| Compound | Space group | Functional | Remark | Result |
|---|---|---|---|---|
| tetragonal Ti-Ni compound TiNi8 | I4/mmm | MEAM (force field) | - | G_Hill 72.66 GPa; polycrystalline Young's modulus (Hill) 191.7 GPa; elastic stiffness constant C11 286.2 GPa; elastic stiffness constant C12 90.31 GPa; elastic stiffness constant C13 151.4 GPa; elastic stiffness constant C33 232.2 GPa |
| tetragonal Au-Cu compound Au4Cu | I4/mmm | EAM (force field) | - | G_Hill 28.70 GPa; polycrystalline Young's modulus (Hill) 81.71 GPa; Poisson's ratio (Voigt–Reuss–Hill average) 0.424; polycrystalline longitudinal elastic wave velocity vl 3.468 km/s; vt (polycrystal) 1.262 km/s; elastic Debye temperature θD 170.4 K |
| SrPtGa | P-6m2 | PET-OMAD-S (machine-learned potential) | - | G_Hill 20.04 GPa; polycrystalline Young's modulus (Hill) 54.51 GPa; elastic stiffness constant C11 119.2 GPa; elastic stiffness constant C12 91.30 GPa; elastic stiffness constant C13 35.57 GPa; elastic stiffness constant C33 71.20 GPa |
| Rb2ZrCl4Br2 | I4/m | MACE-MPA-0 (machine-learned potential) | - | G_Hill 1.65 GPa; polycrystalline Young's modulus (Hill) 4.33 GPa; elastic stiffness constant C11 7.42 GPa; elastic stiffness constant C12 1.77 GPa; elastic stiffness constant C13 1.87 GPa; elastic stiffness constant C33 8.72 GPa |
| rhombohedral Sc8C4N | R-3m | MACE-MPA-0 (machine-learned potential) | - | G_Hill 66.25 GPa; polycrystalline Young's modulus (Hill) 165.3 GPa; elastic stiffness constant C11 216.7 GPa; elastic stiffness constant C12 68.90 GPa; elastic stiffness constant C13 61.00 GPa; elastic stiffness constant C33 174.6 GPa |
| trigonal Rb6Te5Se | P31m | SevenNet-0+D3(BJ) (machine-learned potential) | doubtful: it relaxed to a cell whose proportions differ from the given one's by over 8% | G_Hill 7.87 GPa; polycrystalline Young's modulus (Hill) 20.41 GPa; highest Gamma-point phonon wavenumber of the calculated cell 114.2 cm⁻¹; mixing energy relative to RbSe and RbTe in the P-62m structure 1.172 meV atom⁻¹; Poisson's ratio (Voigt–Reuss–Hill average) 0.296; polycrystalline longitudinal elastic wave velocity vl 2.614 km/s |
| tetragonal Ir-Pt-Al compound Ir2PtAl3 | P4/mmm | PET-OMat-S (machine-learned potential) | - | G_Hill 83.54 GPa; polycrystalline Young's modulus (Hill) 220.9 GPa; elastic stiffness constant C11 346.8 GPa; elastic stiffness constant C12 123.3 GPa; elastic stiffness constant C13 172.4 GPa; elastic stiffness constant C33 244.6 GPa |
| tetragonal ordered InSb0.5P0.5 | P-4m2 | DFT-PBEsol | - | G_Hill 24.02 GPa; polycrystalline Young's modulus (Hill) 62.50 GPa; mixing energy relative to InP and InSb in the F-43m structure 49.19 meV atom⁻¹; Poisson's ratio (Voigt–Reuss–Hill average) 0.301; polycrystalline longitudinal elastic wave velocity vl 3.979 km/s; vt (polycrystal) 2.124 km/s |
| Ga4Al2N3P3 | R3 | SevenNet-l3i5 (machine-learned potential) | - | G_Hill 31.33 GPa; polycrystalline Young's modulus (Hill) 83.03 GPa; elastic stiffness constant C11 111.5 GPa; elastic stiffness constant C12 61.16 GPa; elastic stiffness constant C13 51.12 GPa; elastic stiffness constant C33 169.5 GPa |
| rhombohedral Ge13Si | R3 | DFT-PBEsol | - | G_Hill 50.59 GPa; polycrystalline Young's modulus (Hill) 122.4 GPa; elastic stiffness constant C11 144.7 GPa; elastic stiffness constant C12 37.19 GPa; elastic stiffness constant C13 28.73 GPa |
| orthorhombic Y-Lu-Ni-In compound YLu2Ni3In3 | Amm2 | MACE-MPA-0 (machine-learned potential) | - | G_Hill 37.30 GPa; polycrystalline Young's modulus (Hill) 97.47 GPa; highest Gamma-point phonon wavenumber of the calculated cell 179.6 cm⁻¹; mixing energy relative to YNiIn and LuNiIn in the P-62m structure 0.426 meV atom⁻¹; Poisson's ratio (Voigt–Reuss–Hill average) 0.307; polycrystalline longitudinal elastic wave velocity vl 3.872 km/s |
| ZrNbSn | I4/mmm | MACE-MPA-0 (machine-learned potential) | - | G_Hill 52.38 GPa; polycrystalline Young's modulus (Hill) 139.4 GPa; elastic stiffness constant C11 162.9 GPa; elastic stiffness constant C12 128.9 GPa; elastic stiffness constant C13 106.1 GPa; elastic stiffness constant C33 236.2 GPa |